First-principles data

[PET-OMat-S (machine-learned potential)] ordered In₀.₇₅Ga₀.₂₅Sb (Cm, No. 8): Debye temperature from elastic wave velocities = 186.9 K
[rigid-ion Morse (force field)] SnGeSi4O12 (C2): Debye temperature from elastic wave velocities = 353.9 K
[PBE] BeCd₂SSe₂ (Imm2, No. 44): Debye temperature from elastic wave velocities = 250.2 K
[MACE-MPA-0+D3(BJ) (machine-learned potential)] ZnCdIn₄O₈ (F4̄3m, No. 216): Debye temperature from elastic wave velocities = 377.9 K
[PET-OMat-S (machine-learned potential)] Li4MgBi3 (I4/mmm): Debye temperature from elastic wave velocities = 190.2 K
[MACE-MPA-0 (machine-learned potential)] PtIr₃Ge₂Si₂ (Pm, No. 6): Debye temperature from elastic wave velocities = 331.8 K
[PET-OMat-S (machine-learned potential)] Ta₃NbV₂N₆ (P6̄, No. 174): Debye temperature from elastic wave velocities = 572.4 K
[MACE-MPA-0+D3(BJ) (machine-learned potential)] CdZnGeO4 (Pmma): Debye temperature from elastic wave velocities = 433.2 K
[PBEsol] GeSi3C3Sn (Cm) (remark: doubtful): Debye temperature from elastic wave velocities = 648.0 K
[SevenNet-l3i5 (machine-learned potential)] ordered Ga₀.₅Al₀.₅Sb (Pmc2₁, No. 26): Debye temperature from elastic wave velocities = 206.7 K
[PET-OMAD-S (machine-learned potential)] CsSnICl₂ (P4/mmm, No. 123): Debye temperature from elastic wave velocities = 148.1 K
[PET-MAD-S 1.6 (machine-learned potential)] Li₂AgIn₂ (R3m, No. 160): Debye temperature from elastic wave velocities = 207.9 K
[MACE-MPA-0 (machine-learned potential)] GaAlIn₂O₆ (Cm, No. 8): Debye temperature from elastic wave velocities = 385.6 K
[PBE] In₃PAsSb (Imm2, No. 44) (remark: doubtful): Debye temperature from elastic wave velocities = 224.0 K
[SevenNet-0 (machine-learned potential)] Mg₃ZnS₂O₂ (Cmmm, No. 65): Debye temperature from elastic wave velocities = 563.0 K
[SevenNet-0 (machine-learned potential)] Ga2AlAs2Sb (Imm2): Debye temperature from elastic wave velocities = 240.5 K